{"formula": "methylated amorphous SiO2 (a model of SiOCH), with 2.8 Si-CH3 and 1.4 OH per nm²", "case": "reaction O-H* + Ru(PhEt)(Et-chd) → O-Ru(PhEt)(Et-chd·H)* (Ru(PhEt)(Et-chd) = (1-ethyl-1,4-cyclohexadiene)(ethylbenzene)ruthenium) at a full inhibitor layer of (dimethylamino)trimethylsilane (bound by SiMe3(NMe2) + H* → SiC3H9* + C2H7N; 0.7 per nm²), 1.45 nm² cell, gas at 10 Pa", "xc": "transition-state theory on ωB97M-V//r2SCAN+rVV10", "remark": "not checked against measurements; a spectator ligand has slipped on or left its metal; crowded by its periodic images; one patch of a glass that a learned potential made; the slab may have a lower form; with estimated vibrations", "Arrhenius activation energy of the reaction from the adsorbed state (250 °C) [eV]": 2.39, "log10 of the rate constant of the reaction from the adsorbed state in s⁻¹ (250 °C)": -10.3, "log10 of the forward rate per site in s⁻¹, ignoring the reverse reaction (250 °C)": -17.7}